DFT results

| Compound | Symmetry | System | experiment | Functional | Result |
|---|---|---|---|---|---|
| Ta-Al compound TaAl | #123 | - | - | DFT-PBEsol | ρ_calc 10.54 g/cm^3; average nearest-neighbor distance 2.803 Å; lattice constant a 2.803 Å; c lattice constant 4.168 Å; avg. distance from Ta to its 12 NNs 2.852 Å |
| ordered PbTe0.25Se0.75 | #221 | - | - | DFT-PBEsol | ρ_calc 8.316 g/cm^3; average nearest-neighbor distance 3.100 Å; lattice constant a 6.199 Å; avg. distance from Se to its 6 NNs 3.100 Å; avg. distance from Te to its 6 NNs 3.100 Å |
| zinc-blende ZnS | F-43m | +3% biaxial strain in the (001) plane | unstrained ZnS (sphalerite, F-43m): density = 4 g/cm³ (298 K) | DFT-PBEsol | ρ_calc 4.138 g/cm^3; average nearest-neighbor distance 2.335 Å; shortest center-to-vertex distance in the S coordination polyhedron 2.335 Å; distance from sulfur to the furthest atom in its first coordination sphere 2.335 Å |
| Ti-Al compound TiAl3 | #65 | - | TiAl3 (D0_22, I4/mmm): density = 3.369 g/cm³ | DFT-PBEsol | ρ_calc 3.362 g/cm^3; average nearest-neighbor distance 2.731 Å; lattice constant a 5.462 Å; b 8.198 Å; c lattice constant 2.842 Å; average nearest-neighbor distance at the 12-coordinate Ti site 2.824 Å |
| ordered AlSb0.25P0.75 | #215 | - | - | DFT-PBEsol | ρ_calc 2.983 g/cm^3; average nearest-neighbor distance 2.424 Å; lattice constant a 5.642 Å; avg. distance from P to its 4 NNs 2.402 Å; avg. distance from Sb to its 4 NNs 2.575 Å |
| Ir2CuAl | P4/mmm | - | - | DFT-PBEsol | ρ_calc 15.15 g/cm^3; average nearest-neighbor distance 2.566 Å; lattice constant a 4.191 Å; c lattice constant 2.963 Å; average nearest-neighbor distance at the 12-coordinate Ir site 2.699 Å |
| CsCl-type YCu | - | - | a = 3.477 Å (CsCl type) | DFT-PBEsol | ρ_calc 6.303 g/cm^3; average nearest-neighbor distance 2.966 Å; lattice constant a 3.425 Å; average nearest-neighbor distance at the 8-coordinate Y site 2.966 Å |
| Hf3ScB8 (hafnium scandium boride) | #191 | - | - | DFT-PBEsol | ρ_calc 9.475 g/cm^3; average nearest-neighbor distance 2.035 Å; lattice constant a 6.255 Å; c lattice constant 3.450 Å; avg. distance from Hf to its 12 NNs 2.497 Å; avg. distance from Sc to its 12 NNs 2.496 Å |
| WTaCuAl5 | P4/mmm | - | - | DFT-PBEsol | ρ_calc 7.865 g/cm^3; average nearest-neighbor distance 2.662 Å; lattice constant a 3.764 Å; c lattice constant 8.392 Å; average nearest-neighbor distance at the 12-coordinate Ta site 2.744 Å |
| Hf2Si (hafnium silicide) | #140 | - | density = 11.49 g/cm³ (Al2Cu type), a = 6.553, c = 5.186 Å (Al2Cu type) | DFT-PBEsol | ρ_calc 11.73 g/cm^3; average nearest-neighbor distance 2.706 Å; lattice constant a 6.507 Å; c lattice constant 5.150 Å; average nearest-neighbor distance at the 15-coordinate Hf site 3.146 Å |
| Cs2TiCl6 | Fm-3m | +0.8% biaxial strain in the (001) plane | unstrained Cs2TiCl6 (Fm-3m): density = 3.28 g/cm³ (298 K) | DFT-r2SCAN | ρ_calc 3.161 g/cm^3; average nearest-neighbor distance 2.645 Å; shortest center-to-vertex distance in the Cl coordination polyhedron 2.353 Å; distance from chlorine to the furthest atom in its first coordination sphere 2.358 Å; strain perpendicular to the (001) plane -0.787 % |
| ordered Hf0.25Ti0.75N | #221 | - | - | DFT-PBEsol | ρ_calc 7.917 g/cm^3; average nearest-neighbor distance 2.148 Å; lattice constant a 4.296 Å; avg. distance from Ti to its 6 NNs 2.148 Å; avg. distance from Hf to its 6 NNs 2.148 Å |
| TiRuAl | I4mm | - | - | DFT-PBEsol | ρ_calc 6.740 g/cm^3; average nearest-neighbor distance 2.598 Å; lattice constant a 3.091 Å; c lattice constant 9.073 Å; average nearest-neighbor distance at the 12-coordinate Ru site 2.766 Å |
| InAl2As3 (indium aluminum arsenide) | #156 | - | - | DFT-PBEsol | ρ_calc 4.429 g/cm^3; average nearest-neighbor distance 2.481 Å; lattice constant a 4.113 Å; c lattice constant 10.07 Å; average nearest-neighbor distance at the 4-coordinate As site 2.520 Å |
| CoPtCuAl3 | P4mm | - | - | DFT-PBEsol | ρ_calc 8.595 g/cm^3; average nearest-neighbor distance 2.528 Å; lattice constant a 2.933 Å; c lattice constant 8.946 Å; average nearest-neighbor distance at the 8-coordinate Cu site 2.562 Å |
| V-Cr compound VCr3 | #225 | - | - | DFT-PBEsol | ρ_calc 7.472 g/cm^3; average nearest-neighbor distance 2.463 Å; lattice constant a 5.687 Å; avg. distance from V to its 8 NNs 2.463 Å; avg. distance from Cr to its 8 NNs 2.463 Å |